Computed values

[r2SCAN+rVV10] amorphous Ta2O5 with 4.7 OH per nm², Ta atom (in Cl3Ta; bonded to 3 Cl, and to 3 O of the surface) of the adsorbed product of the step O-H* + O-TaCl4* → (O)2TaCl3* + HCl (earlier: TaCl5 binds at O-H and loses Cl as HCl), coverage 0.79 per nm² (remark: one small patch, and a learned potential made the glass; the surface is metastable, as it has a lower form; the product may have lower forms): shortest bond length Ta-Cl = 2.30 Å, longest bond length Ta-Cl = 2.43 Å, shortest bond length Ta-O (to the surface) = 1.92 Å, longest bond length Ta-O (to the surface) = 2.15 Å, height above the adsorbate-free surface's top heavy atom = 0.1 Å